First-principles data

rocksalt MgO/CaO (001) superlattice, 3 + 1 cation planes per period, cell relaxed to zero stress, P4/mmm / DFT (PBEsol) (remark: not checked against measurements) / lowest zone-center optical phonon (16-atom cell, no LO-TO splitting): 136 cm-1 / highest zone-center optical phonon (16-atom cell, no LO-TO splitting): 612 cm-1